[r2SCAN+D3(BJ)] ordered NiS0.5Se1.5 in C2/m: average distance between S and its 3 nearest neighbours = 2.252 angstrom
[HSE06] ordered Na0.5Li0.5VSe0.25S1.75 in Cm: average distance between S and its 3 nearest neighbours = 2.364 angstrom, average distance between Se and its 3 nearest neighbours = 2.456 angstrom
[r2SCAN+rVV10] ordered WTe1.5S0.5 in Cm: average distance between S and its 3 nearest neighbours = 2.423 angstrom, average distance between Te and its 3 nearest neighbours = 2.720 angstrom
[r2SCAN+rVV10] CrSb3Se4S4 in C2/m: average distance between S and its 3 nearest neighbours = 2.540 angstrom, average distance between Se and its 3 nearest neighbours = 2.692 angstrom